First-principles data

Ti-site co-substituted CaTiO₃ perovskite (1 In + 1 Nb, 8-f.u. cell), lowest-energy configuration found, zero stress, space group P1, pseudocubic axes with a ≤ b ≤ c by PBEsol on r2SCAN+rVV10 geometries (remark: not checked against measurements) -> mean Born effective charge Z*aa of Nb 7.85 e, ⟨Z*bb⟩ of Nb 7.85 e, avg. Nb Born effective charge (BEC, cc component) 6.51 e, mean Born effective charge Z*aa of In 4.00 e, ⟨Z*bb⟩ of In 4.06 e, avg. In Born effective charge (BEC, cc component) 4.04 e